{"compound": "model 2 of the a-SiO2/a-InGaZnO4 interface with a nearby O vacancy and added S", "system": "z = 1.3 Å into amorphous InGaZnO4, with z = 0 at interface 2", "method": "HSE", "remark": "one site in one model; the glass itself may hold the carrier; includes a wider rearrangement of the stack; its depth differs with its charge; this method missed its lab check", "ε(+2/0) − E_VBM, a-InGaZnO4 [eV]": 1.93}
{"compound": "Ta3Be2", "space_group": "P4/mbm", "system": "(001)-oriented single crystal, current direction [100], completely diffuse boundary scattering at the surfaces", "method": "r2SCAN + a Boltzmann size-effect model", "remark": "not checked against measurements; its bulk resistivity comes from a calculation that missed its lab check; the phonons aren't converged", "electrical resistivity as a 5 nm thin film at 295 K [μΩ-cm]": 50.6, "electrical resistivity as a 10 nm thin film at 295 K [μΩ-cm]": 44.3, "electrical resistivity as a 20 nm thin film at 295 K [μΩ-cm]": 41.2}
{"compound": "polar o-phase (Pca21) HfO2 (101) film with 8 layers of metal ions and vacuum on both sides", "system": "polar axis [001], coverage of 1 H2O per 36 Å² on each face, with 1 H⁺ per 36 Å² shifted from the positive face to the negative face", "method": "r2SCAN+rVV10", "remark": "not checked against measurements", "surface formation energy (mean of both faces, relative to the crystal and free H2O at 0 K) [J m⁻²]": 1.11, "energy measured from the monoclinic (P21/c) bulk and a reservoir of free H2O at 0 K [meV per cation]": 361.3, "bulk energy of the parent phase with respect to monoclinic P21/c bulk [meV per cation]": 44.8, "reaction energy per cell of the bare film taking up H2O (negative when exothermic) [eV]": -5.702}
{"compound": "the gas-phase insertion SiCl(CH3)3 + SiH2 → CH3Si(CH3)2SiH2Cl", "method": "transition-state theory with Eckart tunneling on PBE0-D3(BJ)//ωB97X-D3(BJ)", "remark": "the same calculation in ωB97M-V missed its lab check on rates; overstated, as the saddle lies below the reactants; may be far slower at low pressure", "log₁₀ of the rate coefficient in cm³ molecule⁻¹ s⁻¹ at 100 °C in the high-pressure limit": -10.6, "log₁₀ of the rate coefficient in cm³ molecule⁻¹ s⁻¹ at 200 °C in the high-pressure limit": -11.3, "log₁₀ of the rate coefficient in cm³ molecule⁻¹ s⁻¹ at 300 °C in the high-pressure limit": -11.8, "log₁₀ of the rate coefficient in cm³ molecule⁻¹ s⁻¹ at 400 °C in the high-pressure limit": -12.1}